DFT results

tetragonal WMoN (space group I4̄m2), at the lattice parameters of WMoC
functional: PBEsol
density of states within about 0.2 eV of the Fermi energy: 0.657 states/eV per atom
orientationally averaged unscreened plasma frequency: 5.184 eV
Drude plasma frequency for light polarized in the basal plane: 5.485 eV
intraband plasma frequency ωp (E ∥ c): 4.521 eV
ρ × λ (directional average): 8.216 10⁻¹⁶ Ω m²
ρλ figure of merit for basal-plane transport: 7.401 10⁻¹⁶ Ω m²

tetragonal NbGa₃ (space group I4/mmm)
functional: revPBE
density of states within about 0.2 eV of the Fermi energy: 0.156 states/eV per atom
average electron speed at the Fermi level: 3.541 10⁵ m/s